DFT results

Crystal, Space group, Case, Functional, Remark, Result
Cu₂SbPS₆, Cm, -, DFT (r2SCAN), -, mean electron mass 1.40 electron masses
Mn2Ni12InGa, I4/mmm, -, DFT-PBEsol, -, volume 11.2 Å³ per atom
HfFe₄Ge₂, P4₂/mnm, "(100) surface plane, 3.5 Å film", HSE12s, -, calculated band gap 0.00 eV
La₂Zn₇Ag, Amm2, -, DFT-PBEsol, -, volume 19.2 Å³ per atom
Mg₂STe, I4̄2d, "(110) surface plane, 4.3 Å film", MS1, -, ionization potential 6.31 eV
Al₇As₄Sb₃, Imm2, "neutral Al monovacancy (site 1 of 4), 28-atom cell", LAK, "doubtful: the moment doesn't fit the electron count, so bands are partly filled on this k-mesh", net spin moment of the cell 0.513 μB; largest spin moment on one atom 0.185 μB
Rh₅PtNi₂, I4/mmm, -, DFT (r2SCAN), -, density of states within about 0.4 eV of the Fermi level 1.094 states/eV per atom; spin polarisation near the Fermi level -30.87 %; largest spin moment on one atom 1.008 μB
SrRh₂O₆, P3̄1m, "Rh-site Ni, 1 in 6", hybrid DFT (HSE06), doubtful, net spin moment of the cell 3 μB; largest spin moment on one atom 1.103 μB
KSrBr₃, Cmcm, -, hybrid DFT (HSE06), -, calculated smallest direct gap 5.504 eV
TlO₃Cl, R3m, "(112̄0) surface plane, 8.9 Å film", GW (G0W0 from r2SCAN), -, calculated band gap 6.98 eV
Y2RuNi, P4/mmm, "(110) surface, 4.7 Å film", DFT-PBEsol, -, mean distance to the nearest neighbour 2.645 Å; distance between the film's outermost nuclei 2.567 Å; shortest distance between two atoms 2.631 Å
V₃Mo₂Cr₄, P3̄m1, "(101̄0) surface plane, 10.8 Å film", DFT-PBEsol, -, surface energy 3.55 J/m²
VNbO4, Cmm2, "(100) surface, 13.1 Å film", DFT-PBEsol, -, density of states within about 0.2 eV of the Fermi level 0.450 states/eV per atom; spin polarisation near the Fermi level 58.23 %; largest spin moment on one atom 1.337 μB
In₁₂Ga₃Si₂N₁₃, C2, far pair, DFT (r2SCAN), -, net spin moment of the cell 2 μB; largest spin moment on one atom 0.245 μB; interaction energy of the pair (negative for attraction) -0.595 eV
CdZn₃S₄, Cm, "(010) surface plane, 5.8 Å film", hybrid DFT (HSE06), -, mean distance to the nearest neighbour 2.313 Å; distance between the film's outermost nuclei 4.319 Å; shortest distance between two atoms 2.256 Å
MnPd4, I4/m, "(001) surface, 3.9 Å film", HLE17, not the ground state, work function 5.05 eV
Ba₃ZnN₂O, P4/mmm, "(110) surface plane, 5.7 Å film", r2SCAN+SOC, -, surface energy 0.35 J/m²
FeRhSe₂, P4̄m2, "ultrathin sheet, 1 layer", r2SCAN-L, -, work function 4.05 eV
Cd2SeTe, P4/nmm, "(100) surface, 6.3 Å film", DFT (r2SCAN), -, work function 4.91 eV
Pt5S2Se3Te5, P3m1, "neutral Se-on-Pt antisite (site 2 of 5), 60-atom cell", DFT (LDA), -, density of states within about 0.4 eV of the Fermi level 0.325 states/eV per atom
ScZrAl, I4mm, "(110) surface, 11.1 Å film", HISS, doubtful: it includes the strain energy of another functional's geometry, surface energy 1.60 J/m²
LaNbO₄, P2/c, "(010) surface plane, 5.7 Å film", hybrid DFT (HSE06), -, surface energy 0.96 J/m²
CsBr₂, I4/mmm, "(110) surface plane, 13.8 Å film", HLE17, -, electron affinity 4.72 eV
CaHgSn, P63mc, "(10-10) surface, 16.6 Å film", r2SCAN+SOC, doubtful: it includes the strain energy of another functional's geometry, surface energy 0.99 J/m²
Ni3Sn-type Mn₃Sn, -, "Sn-site Si, 1 in 6", HSE12s, -, density of states within about 0.4 eV of the Fermi level 0.458 states/eV per atom; spin polarisation near the Fermi level -59.88 %; net spin moment of the cell 75.31 μB; largest spin moment on one atom 4.295 μB
ScGaIn6Al2N10, C2, -, DFT-PBEsol, -, calculated band gap 0.56 eV
TaMoSi, Ima2, -, DFT-PBEsol, -, energy of formation -0.49 eV per atom
Fr₂NaFeCl₆, Fm3̄m, "neutral O at an interstitial site, 30-atom cell, from the pure elements", r2SCAN+rVV10, doubtful: it includes the strain energy of another functional's geometry, defect formation energy 2.62 eV
InSnSb, P3m1, "In-site Mg, 1 in 9", DFT-PBEsol, -, density of states within about 0.4 eV of the Fermi level 0.457 states/eV per atom
La3Ga3Al, P-1, "neutral Al-on-La antisite (next to 2 Al, 6 Ga and 4 La), 28-atom cell", DFT (r2SCAN), doubtful: a reported test of magnetic order or of stability may not show what is said of it, largest shift of a host atom 1.885 Å
RuCoCu₄Au₃, Imm2, -, DFT (r2SCAN), -, mean distance from Co to its 12 nearest neighbours 2.701 Å
MnAu₂Ga, Fm3̄m, "Ga-site Cd, 1 in 8", WC, -, density of states within about 0.4 eV of the Fermi level 0.425 states/eV per atom; spin polarisation near the Fermi level -21.45 %; net spin moment of the cell 32.12 μB; largest spin moment on one atom 3.896 μB